Simulation summary

Compound & Space group & Method & Remark & Result & experiment \\
\hline
orthorhombic AgCl₄CsNa₂ & Cmcm, no. 63 & r2SCAN+rVV10 & - & calculated smallest direct gap 3.80 eV & - \\
AuCN & P6mm & HSE06 hybrid DFT & - & calculated smallest direct gap 2.02 eV; calculated band-gap energy (incl. SOC) 1.41 eV; calculated minimum direct band gap with spin-orbit coupling 1.75 eV & - \\
FePS & P21/c & GW (G₀W₀@r2SCAN) & - & calculated smallest direct gap 1.00 eV; quasi-particle pole strength at the valence band top 0.69; Z(CBM) 0.68 & - \\
Nb3WS6 & P6322 & HSE06 hybrid DFT & - & calculated smallest direct gap 0.28 eV & - \\
orthorhombic Ag₂Cd₂F₇K & Imm2, no. 44 & HSE06 hybrid DFT & - & calculated smallest direct gap 3.65 eV; calculated band-gap energy (incl. SOC) 2.58 eV & - \\
chalcopyrite CdSb₂Si & - & GW (G₀W₀@r2SCAN) & - & calculated smallest direct gap 0.93 eV; quasi-particle pole strength at the valence band top 0.76; Z(CBM) 0.77; calculated band-gap energy (incl. SOC) 0.79 eV; calculated minimum direct band gap with spin-orbit coupling 0.79 eV & - \\
triclinic C₁₈H₂₄N₂O₄ & P1̄, no. 2 & HSE06 hybrid DFT & - & calculated smallest direct gap 5.39 eV; calculated band-gap energy (incl. SOC) 5.37 eV & - \\
BaErCuSe3 & Cmcm & HSE06 hybrid DFT & 4f levels left out & calculated smallest direct gap 2.05 eV & - \\
tetragonal AgBrOPb & P4/nmm, no. 129 & r2SCAN+rVV10 & - & calculated smallest direct gap 0.68 eV; calculated band-gap energy (incl. SOC) 0.76 eV & - \\
orthorhombic MgSiO₃ (magnesium metasilicate) & Pbca, no. 61 & HSE06 hybrid DFT & - & calculated smallest direct gap 6.77 eV; calculated band-gap energy (incl. SOC) 6.77 eV & band gap 8.8 eV (enstatite, 300 K, normal-incidence specular reflectance) \\
monoclinic Ba₂BiNdO₆ & C2/m, no. 12 & HSE06 hybrid DFT & 4f levels left out & calculated smallest direct gap 3.65 eV; calculated band-gap energy (incl. SOC) 3.53 eV; calculated minimum direct band gap with spin-orbit coupling 3.67 eV & - \\
orthorhombic O₄Sr₃Zn & Cmmm, no. 65 & HSE06 hybrid DFT & - & calculated smallest direct gap 3.51 eV; calculated band-gap energy (incl. SOC) 3.49 eV & - \\
Ba2LaOsO6 & C2/m & HSE06 hybrid DFT & - & calculated smallest direct gap 2.31 eV & - \\
monoclinic K₂MgNpSe₄ & P2/m, no. 10 & HSE06 hybrid DFT & - & calculated smallest direct gap 2.38 eV & - \\
monoclinic YP₅ (yttrium pentaphosphide) & P2₁/m, no. 11 & HSE06 hybrid DFT & - & calculated smallest direct gap 1.37 eV; calculated band-gap energy (incl. SOC) 0.70 eV & - \\
rhombohedral CrLuO₆Sr₃ & R3̄c, no. 167 & HSE06 hybrid DFT & - & calculated smallest direct gap 4.82 eV & - \\
monoclinic CuS₆Ta₂ & C2/m, no. 12 & HSE06 hybrid DFT & - & calculated smallest direct gap 0.33 eV & - \\
orthorhombic As₂Na₈Te & Immm, no. 71 & HSE06 hybrid DFT & - & calculated smallest direct gap 1.02 eV; calculated band-gap energy (incl. SOC) 0.96 eV; calculated minimum direct band gap with spin-orbit coupling 0.98 eV & - \\
triclinic AgCl₈K₂Sn & P1̄, no. 2 & HSE06 hybrid DFT & - & calculated smallest direct gap 1.67 eV; calculated band-gap energy (incl. SOC) 1.62 eV & - \\
monoclinic GeKSe₃Tl & C2/m, no. 12 & HSE06 hybrid DFT & - & calculated smallest direct gap 2.17 eV; calculated band-gap energy (incl. SOC) 1.84 eV; calculated minimum direct band gap with spin-orbit coupling 2.13 eV & - \\
RaMg2Bi2 & P-3m1 & HSE06 hybrid DFT & - & calculated smallest direct gap 0.85 eV; calculated band-gap energy (incl. SOC) 0.20 eV; calculated minimum direct band gap with spin-orbit coupling 0.20 eV & - \\
PbBiO2(NO3) & Cm & HSE06 hybrid DFT & - & calculated smallest direct gap 3.23 eV; calculated band-gap energy (incl. SOC) 3.13 eV; calculated minimum direct band gap with spin-orbit coupling 3.13 eV & - \\
orthorhombic AsCdGeP & I2₁2₁2₁, no. 24 & HSE06 hybrid DFT & - & calculated smallest direct gap 1.06 eV; calculated band-gap energy (incl. SOC) 1.03 eV & - \\
monoclinic Ag₂In₂S₃Te & C2, no. 5 & HSE06 hybrid DFT & - & calculated smallest direct gap 1.32 eV; calculated band-gap energy (incl. SOC) 1.27 eV; calculated minimum direct band gap with spin-orbit coupling 1.27 eV & - \\